When a Cl atom (in Cl5Si2; bonded to Si; Cl-Si 2.07 Å; one of 4 alike) of reacted Si2Cl6 (split into Cl5Si2 (on Si) and Cl (on Si)) on pristine p(2×2)-reconstructed Si(100) with buckled dimers (coverage 0.85 per nm²) is calculated with PBEsol ΔSCF on r²SCAN+rVV10 geometries (remark: not checked against measurements; other products may be lower), the Cl 2p3/2 CLS vs. Si-bonded Cl in gas-phase Si2Cl6 is -1.75 eV.
We ran transition-state theory on optB88-vdW//r²SCAN+rVV10 on dimethylbis(methylcyclopentadienyl)hafnium adsorbed on a full inhibitor layer of bis(dimethylamino)dimethylsilane (bound by SiMe2(NMe2)2 + H* → SiC4H12N* + C2H7N; 1.7 per nm²), less one molecule per cell, on amorphous HfO2 with 6.7 OH/nm² (1.19 nm² cell, gas at 10 Pa) (remark: not checked against measurements; one patch of a glass that a learned potential made; with estimated vibrations) and found that its log10 of the fractional coverage of physisorbed or chemisorbed intact molecules in equilibrium with the gas at 250 °C, not counting reactions is -0.5.
We ran DFT (r2SCAN) on an O atom (bonded to 1 In, 1 Ga and 2 Zn; 3.62 Å from the defect) at interstitial H (charge +1; as a hydroxyl; nearest metals Zn at 2.3 Å, In at 2.6 Å, Ga at 2.6 Å, Zn at 2.7 Å and In at 3.0 Å) in amorphous InGaZnO4 quenched at 270 K/ps (remark: not checked against measurements; a learned potential made the glass; without the cell's charged background, about 0.2 eV higher per unit of positive charge; with the core hole its sign may differ) and found that its initial-state chemical shift of the O 1s binding energy from its mean in the defect-free film is 0.36 eV and its ΔE_B(O 1s, initial state) with respect to the same site in the defect-free cell is 0.02 eV.
We ran rev-vdW-DF2 on Al(hfac) adsorbed on Ru(0001) (hfac: hexafluoroacetylacetonate) and found that its longest intra-adsorbate C-F bond length is 1.38 Å.